Simulation summary

Q: What does r2SCAN give for HfTi2V2N5 in Immm, orthorhombic (+4.5% shear strain between [100] and [001])?
A: The electronic DOS in a window of about ±0.2 eV centered on the Fermi energy is 0.603 states/eV per atom.

Q: What does PBEsol give for Na2CoGeO4 in Pmn2_1, orthorhombic (+2% biaxial strain in the (100) plane)?
A: The cell length a is 6.287 Å, the unit cell dimension b is 6.334 Å, the unit-cell parameter c is 5.461 Å, the theoretical density is 3.689 g/cm^3, the mean NN distance is 1.923 Å and the shortest bond length from Ge to its first coordination sphere is 1.770 Å.